## monoclinic C₁₄H₈AsF₈N₃S [C2/c, monoclinic]
r2SCAN+rVV10 results
nearest neighbours (C–H): 1.08 Å
nearest neighbours (C–N): 1.33 Å
nearest neighbours (C–F): 1.34 Å
nearest neighbours (C–C): 1.38 Å
nearest neighbours (N–S): 1.55 Å
nearest neighbours (As–F): 1.73 Å

## Nd2NiB10 [Pbam]
r²SCAN results
interband ε2 (3 eV): 9.2
interband ε2 (5 eV): 8.5

## rhombohedral Y₈BiAs₃Te₄ [R-3m, rhombohedral]
r2SCAN+rVV10 results
energy of formation: -1.7 eV/atom

## C32H36N2 [P-1]
r2SCAN+rVV10 shifted to the HSE06 gap results
refractive index at long wavelengths: 1.94
electronic permittivity: 3.77
refractive index at 589 nm: 2.30
birefringence at long wavelengths: 0.758
birefringence at 589 nm: 1.508
onset of direct absorption at 1 per μm: 2.43 eV

## orthorhombic ScRhSi₃ [Cmmm, orthorhombic]
r²SCAN results
reflectance (450 nm): 46 %
reflectance (550 nm): 46 %
reflectance (633 nm): 45 %
reflectance (650 nm): 45 %

## tetragonal La₂IrZnC [P4/mmm, tetragonal]
r²SCAN results
interband ε2 (3 eV): 7.5
interband ε2 (5 eV): 7.0

## trigonal Rb₆V₃Br₁₄ [P3, trigonal]
r2SCAN+U+rVV10 results
volume: 35 Å³/atom

## monoclinic La₂Ni₇Al₃ [P2/m, monoclinic]
r²SCAN results
colour CIELAB (L*): 80
colour CIELAB (a*): 0.00
colour CIELAB (b*): 7
colour CIELAB (C*): 7

## tetragonal Mg₂ZrAl [P4/mmm, tetragonal]
r²SCAN results
mean Bader basin volume (Mg): 7.9 Å³
mean Bader basin volume (Zr): 27.2 Å³
mean Bader basin volume (Al): 34.2 Å³

## orthorhombic Cu₃Zn₂Al₈ [Cmmm, orthorhombic]
r²SCAN results
mean interband ε2 from 800 to 2500 nm: 37

## orthorhombic Sr₂MnReN₄ [Pmmn, orthorhombic]
r²SCAN results
energy of formation: -0.8 eV/atom

## orthorhombic YMnAlO₅ [Pbam, orthorhombic]
r2SCAN+U results
theoretical band gap: 2.6 eV

## trigonal BaNbTeO₆ [P-31c, trigonal]
r²SCAN results
interband ε2 (0.5 eV): 0.00
interband ε2 (0.75 eV): 0.00
interband ε2 (1 eV): 0.00
interband ε2 (1.25 eV): 0.00
interband ε2 (1.5 eV): 0.21
interband ε2 (2 eV): 4.3

## tetragonal Sr₉Tl₄H [I4/m, tetragonal]
r²SCAN results
resistivity times mean free path along worst axis: 47.8 ×10⁻¹⁶ Ω m²

## tetragonal MgZr₂Pt₉ [P4/mmm, tetragonal]
r²SCAN results
states at the Fermi level per eV per atom of its element (Zr 4d): 0.16
states at the Fermi level per eV per atom of its element (Pt 5d): 0.60

## orthorhombic samarium chromite [Pnma, orthorhombic]
r2SCAN+U shifted to the HSE06 gap results
refractive index at 589 nm (along a): 2.18
refractive index at 589 nm (along b): 2.15
refractive index at 589 nm (along c): 2.17

## orthorhombic Y₂Ag₂Ge₃ [Cmcm, orthorhombic]
r²SCAN results
mean Bader basin volume (Y): 16.7 Å³
mean Bader basin volume (Ag): 19.6 Å³
mean Bader basin volume (Ge): 23.2 Å³

## triclinic C₂₂H₂₂Cl₂CuN₂O₈S₂ [P-1, triclinic]
r2SCAN+rVV10 results
site moments (N): 0.05 μB
site moments (Cu): 0.56 μB
site moments (S): 0.06 μB

## Sc4FeBi [C2/c]
r²SCAN results
magnetisation: 0.071 T
spin polarisation at Fermi level: -17 %

## monoclinic Hg₂TcBr₈ [C2/m, monoclinic]
r2SCAN+rVV10 shifted to the HSE06 gap results
theoretical onset above band gap: 0.08 eV
onset of direct absorption at 10 per μm: 2.51 eV
direct absorption at 589 nm: 0.00 per μm
efficiency of an ideal solar cell 0.5 μm thick by direct absorption: 17.5 %

## monoclinic Ba₄Ir₃Ag [Pm, monoclinic]
r²SCAN results
states at the Fermi level: 0.20 per eV per atom

## tetragonal CaPd₄Si₃ [P4/mmm, tetragonal]
r²SCAN results
permittivity at 633 nm (ε1): -9.9
permittivity at 633 nm (ε2): 12

## cubic ZrRh₂Zn [Fm-3m, cubic]
r²SCAN results
plasma frequency: 3.09 eV
rms Fermi velocity: 5.48 ×10⁵ m/s
resistivity times mean free path: 30.5 ×10⁻¹⁶ Ω m²

## orthorhombic LaPdPt₂Ga₂ [Cmmm, orthorhombic]
r²SCAN results
interband ε2 (0.5 eV): 43
interband ε2 (0.75 eV): 36
interband ε2 (1 eV): 33
interband ε2 (1.25 eV): 21
interband ε2 (1.5 eV): 14
interband ε2 (2 eV): 12

## monoclinic K₂CrPuS₄ [P2/m, monoclinic]
r²SCAN results
magnetisation: 0.49 T
spin polarisation at Fermi level: 100 %

## ZrZn4 [Fm-3m]
r²SCAN results
permittivity at 633 nm (ε1): 2.6
permittivity at 633 nm (ε2): 23

## tetragonal AcCmV₂O₈ [I-4m2, tetragonal]
r²SCAN results
net moment: 7 μB per formula unit
magnetisation: 0.44 T

## orthorhombic Zr₃PdPt₂In₂Al [Amm2, orthorhombic]
r²SCAN results
plasma frequency: 2.89 eV
rms Fermi velocity: 4.89 ×10⁵ m/s
resistivity times mean free path: 29.2 ×10⁻¹⁶ Ω m²
lowest plasma frequency: 0.84 eV
highest plasma frequency: 4.84 eV
resistivity times mean free path along best axis: 10.4 ×10⁻¹⁶ Ω m²

## orthorhombic ScRhAl [Imma, orthorhombic]
r²SCAN results
nearest neighbours (Rh–Al): 2.56 Å
nearest neighbours (Sc–Rh): 2.87 Å

## tetragonal Mn₂NiIr₉ [P4/mmm, tetragonal]
r²SCAN results
theoretical band gap: 0.0 eV

## monoclinic La₂GaSi₂ [C2/m, monoclinic]
r²SCAN results
unscreened plasma energy of free electrons: 2.38 eV
least unscreened plasma energy over polarisations: 2.20 eV
lowest plasmon: 13.39 eV
sunlight absorbed by an opaque piece: 48 %
daylight through a 10 nm film: 27 %
width of hyperbolic range: 0.00 eV

## tetragonal LaPdAgSn₂ [P4/nmm, tetragonal]
r²SCAN results
reflectance (450 nm): 43 %
reflectance (550 nm): 49 %
reflectance (633 nm): 51 %
reflectance (650 nm): 52 %